First-principles data

Q: What does r2SCAN give for a neutral Fe antisite on the Sn site in Sn2Al3FeY3 [P-62m] (supercell of 27 atoms)?
A: The N(E) within ~0.4 eV of E_F is 0.499 states/eV per atom, the spin polarization near the Fermi level is -16.75 %, the total spin magnetic moment of the cell is 7.012 μ_B and the largest single-site spin moment (m_max) is 2.558 μ_B.

Task: estimate the r2SCAN result for a neutral Cu interstitial in La4Pt3Cu [Pmm2] (32-atom cell).
Answer: N(E) within ~0.4 eV of E_F 0.732 states/eV per atom

Task: estimate the PBEsol result for W2Ti3ZrSi4 [Amm2].
Answer: N(E) within ~0.4 eV of E_F 0.448 states/eV per atom, isotropic shear modulus μ (Hill approximation) 123.4 GPa, Young's modulus (Voigt–Reuss–Hill average) 304.1 GPa, highest Γ-point phonon frequency of the simulation cell 498.8 1/cm, alloy formation enthalpy from the P4/mbm parent compounds Ti2WSi2 and Zr2WSi2 22.16 meV/atom and Voigt-Reuss-Hill Poisson ratio ν_VRH 0.232

Q: What does r2SCAN give for Y replacing Sr in ZnAg4Sr [P3m1] (substituted fraction x = 1/9)?
A: The N(E) within ~0.4 eV of E_F is 0.386 states/eV per atom.

Task: estimate the HSE06 result for Sn6Fe4Y [I-42m].
Answer: N(E) within ~0.4 eV of E_F 0.341 states/eV per atom, spin polarization near the Fermi level 10.07 % and largest single-site spin moment (m_max) 2.797 μ_B

Q: What does HSE06 give for Nb replacing Ta (site 3 of 3) in Ta3HfC3 [R3m] (substituted fraction x = 1/12)?
A: The N(E) within ~0.4 eV of E_F is 0.323 states/eV per atom.

Q: What does rev-vdW-DF2 give for Zr3TaN2 [Cmcm]?
A: The N(E) within ~0.4 eV of E_F is 0.456 states/eV per atom.

Q: What does r2SCAN give for Ni5Pd4Fe4 [I4/m]?
A: The N(E) within ~0.4 eV of E_F is 0.656 states/eV per atom, the spin polarization near the Fermi level is -61.40 % and the largest single-site spin moment (m_max) is 3.224 μ_B.